DFT results

Calculations on gaseous MnF2 (name: manganese difluoride) with ωB97X-D3(BJ) yield a Mn-F distance (center to ligand) of 1.802 Å and a F-Mn-F angle of 180 degrees.